Computed values

crystal; space group; system; theory; remark; result; experiment
4H-ZnS; P63mc; Cu on Zn's site, site 2b at 1/3 2/3 0.25; HSE06; -; "(0/-) defect level above the top of the valence band 1.03 eV; (0/-) defect level below the bottom of the conduction band 2.37 eV"; ZnS (phase not stated): defect level above the valence band 1250 meV (for Cu, acceptor)
triclinic HfZrO4; P-1; N-on-O substitution, lattice site 2i, frac. coords [0.43, 0.17, 0.34]; r²SCAN with HSE06 band edges; further charges may be stable; "(0/-) defect level above the top of the valence band 2.04 eV; (0/-) defect level below the bottom of the conduction band 3.34 eV"; -
huntite CaMg3(CO3)4; -; F-on-O substitution, Wyckoff position 9e at (0.86, 0, 0.5); HSE06; -; "(+/0) defect level above the top of the valence band 4.09 eV; (+/0) defect level below the bottom of the conduction band 2.95 eV; (0/-) defect level above the top of the valence band 4.35 eV; (0/-) defect level below the bottom of the conduction band 2.68 eV"; -
alpha-quartz SiO2; P3221; vacancy of Si next to interstitial H; r2SCAN; v_Si–H_i(-3) may not be converged; (2-/3-) defect level above the top of the valence band 3.69 eV; -